Calculations on a freestanding HfO2 membrane with (001) faces and 4 cation layers, derived from the polar oIII polymorph (Pca2_1) (polar axis [001], coverage of 2 H2O per 26 Å² on each face, with 1 H⁺ per 26 Å² shifted from the positive face to the negative face) with LDA on r2SCAN+rVV10 geometries (remark: not checked against measurements; sensitive to the arrangement of H) yield a vacuum level difference between the polar faces (positive minus negative) of 0.52 eV.